C-type Y2O3, H_i-H_i pair, charge +1, spin 1/2, about C1 symmetry, nucleus: O with 4 Y at 2.26 to 2.32 Å and 1 H at 2.43 Å, 2.43 Å from the atom with the most spin
functional: r2SCAN on HSE06 geometries
remark: this charge is never the stable one
¹⁷O quadrupolar coupling constant CQ: -1.31 MHz
Voronoi atomic spin population ρ: 0.072 electrons

ferroelectric orthorhombic HfO2, La_Hf-Va_O pair, charge 0, spin 1/2, on the O site with 3 Hf at a mean 2.10 Å, about C1 symmetry, nucleus: O with 3 Hf at 2.03 to 2.24 Å, 4.01 Å from the atom with the most spin
functional: r2SCAN on HSE06 geometries
remark: the electron may be partly the host's own
¹⁷O quadrupolar coupling constant CQ: 1.69 MHz
Voronoi atomic spin population ρ: 0.034 electrons

ZrSiO4 [I41/amd], N on O's site next to a vacancy of O, charge +2, spin 1/2, about Cs symmetry, nucleus: O with 1 Si at 1.63 Å and 2 Zr at 2.13 to 2.31 Å, 2.72 Å from the atom with the most spin, mean of 2 alike
functional: r2SCAN on HSE06 geometries
¹⁷O quadrupolar coupling constant CQ: -2.51 MHz
Voronoi atomic spin population ρ: 0.033 electrons

sapphire (Al2O3), La_Al-Cu_i pair, charge +3, spin 1, about C1 symmetry, nucleus: O with 1 Cu at 1.92 Å and 4 Al at 1.93 to 2.14 Å, 1.92 Å from the atom with the most spin
functional: HSE
remark: the sign means little, as η is near 1
¹⁷O quadrupolar coupling constant CQ: -3.36 MHz
η: 0.95